PtZr3C [Cmcm], (010) slab by r²SCAN+rVV10 => surface energy 2.4 J/m²
Pd4Ca2As3 [P-62m], (10-10) slab by r²SCAN => surface energy 0.8 J/m²
Zr3O [R-3c], (11-23) surface by r²SCAN+rVV10 => surface energy 2.0 J/m²
ordered InSb0.25P0.75 [Amm2], (111) slab by r²SCAN+rVV10 => surface energy 0.8 J/m²
PdRh3 [P4/mmm], (001) slab by r²SCAN => surface energy 2.0 J/m²
RaNbO2N [P4/mmm], (211) surface by r²SCAN+rVV10 (remark: perhaps lowered by a distortion) => surface energy 1.0 J/m²
Hg2GeSe4 [I-4], (100) slab by r²SCAN+rVV10 => surface energy 0.6 J/m²
normal spinel magnesium gallate, (310) slab by r²SCAN => surface energy 1.6 J/m²